Ti5Bi4 in I4/m by DFT (r2SCAN) => magnetisation μ0M 0.30 T, spin polarization P at the Fermi energy 6 %
Ti10NiSb5 in I422 by DFT (r2SCAN) => D(EF) 0.69 per eV per atom
antiperovskite MgCo3C by DFT (r2SCAN) => dip position in the reflection spectrum 520 nm, reflectance at the dip 50 %
C30H34N8O8 in P-1, no. 2 by r²SCAN + SOC => SOC-induced valence-band spin splitting 0.00 meV, coefficient α of the SOC-induced valence-band spin splitting 0.00 eV Å, spin splitting ΔCB 0.00 meV, conduction band spin splitting parameter αc 0.00 eV Å
Mg4Pd2CuAg in R-3m, no. 166 by DFT (r2SCAN) => spectral extent of optical hyperbolicity 0.00 eV, average interband ε₂ between 800 and 2500 nm 15
La4Zr3O12 in P-1 by DFT (r2SCAN) => electron density-of-states effective mass 3.1 mₑ, Nc at 300 K 1.4e+20 per cm³, energy offset of the second conduction band from the first 0.38 eV, hole effective mass mh* 5.3 mₑ, hole density-of-states effective mass 8.6 mₑ, effective DOS Nv (T = 300 K) 6.3e+20 per cm³
CoS in P4/nmm, no. 129 by r²SCAN+rVV10 => cobalt electric field gradient (Vzz) -1.50 ×10²¹ V/m², EFG asymmetry parameter η at the Co site 0.00, Co quadrupolar coupling magnitude 15.3 MHz, highest Co NQR frequency 3.27 MHz, sulfur electric field gradient (Vzz) -2.45 ×10²¹ V/m², EFG asymmetry parameter η at the S site 0.00
Y2CuInS4 in Cmcm by DFT (r2SCAN) => electron occupation of the 3p subshell per sulfur atom 4.8, sulfur 3p band centre (filled states only, valence band top at zero) -3.46 eV
HfTi3Bi in C2/m, no. 12 by DFT (r2SCAN) => C11 165 GPa, C12 67.8 GPa, C13 64.0 GPa, C22 136 GPa, C23 90.8 GPa, C33 135 GPa
LaRu2CP in Cmcm, no. 63 by DFT (r2SCAN) => reflectance at a wavelength of 450 nm 49 %, reflectance at a wavelength of 550 nm 48 %, reflectance at a wavelength of 633 nm 47 %, reflectance at a wavelength of 650 nm 47 %
W2CoPt in I4/mmm, no. 139 by DFT (r2SCAN) => magnetic moment per atom 0.00 μB/atom
C12H11Br2HgN9O in P-1, no. 2 by r²SCAN+rVV10 => mean Bader basin volume V_Bader of Hg 23.6 Å3, mean Bader basin volume V_Bader of C 9.1 Å3, mean Bader basin volume V_Bader of O 21.3 Å3, mean Bader basin volume V_Bader of N 13.0 Å3, mean Bader basin volume V_Bader of H 5.5 Å3, mean Bader basin volume V_Bader of Br 40.0 Å3
Sc5SbTe4 in Immm, no. 71 by r²SCAN+rVV10 => compression modulus 70 GPa
Ce2NbReN6 in P21/c, no. 14 by DFT (r2SCAN) => electron occupation of the 5d subshell per cerium atom 1.5, barycentre of the filled part of the Ce 5d band referenced to the Fermi energy -4.24 eV, electron occupation of the 4f subshell per cerium atom 1.0, barycentre of the filled part of the Ce 4f band referenced to the Fermi energy -1.79 eV, electron occupation of the 4d subshell per niobium atom 2.9, barycentre of the filled part of the Nb 4d band referenced to the Fermi energy -4.43 eV
CaRhPdIn in F-43m, no. 216 by DFT (r2SCAN) => avg. Bader charge (Ca) 1.30 e, avg. Bader charge (Rh) -0.90 e, avg. Bader charge (Pd) -0.76 e, avg. Bader charge (In) 0.35 e
LaPd2PtSi in P4mm, no. 99 by DFT (r2SCAN) (remark: metallic, and in good metals electrons carry most of the heat) => K/G 3.20, speed of sound (longitudinal) 4.31 km/s, shear wave velocity 2.02 km/s, Debye velocity 2.28 km/s, T_Debye 255 K, minimum lattice thermal conductivity κ_min 0.66 W/(m K)